Simulation summary

| crystal | case | method | remark | result |
|---|---|---|---|---|
| SiI₂OCH(CH₂N(CH₃)₂)(CH₃) on NiSi₂(111) with Si termination | - | RPBE//rev-vdW-DF2 | the same calculation in rev-vdW-DF2 missed its lab check | formation energy (against CH4(g), NH3(g), H2O(g), SiH4(g), HI(g) and H2(g)) 3.98 eV |
| a-InGaZnO₄ (6.9 OH/nm²) | surface Ga atom (bonded to 4 O, and to Cl of the adsorbate; 2.0 Å below the adsorbate-free surface's top heavy atom) beside reacted TaCl5 (split into Cl4Ta (on In and O) and Cl (on Ga)), coverage 0.86 per nm² | r²SCAN ΔSCF on r²SCAN+rVV10 geometries | its lab check passed, but had no case like this; one small patch, and a learned potential made the glass; the surface is metastable, as it has a lower form; its calibration, in a metal, may not carry over; other products may be lower | Ga 2p3/2 binding energy (referenced to the vacuum level of the adsorbate-free surface, calibrated to one measured line) 1121.95 eV |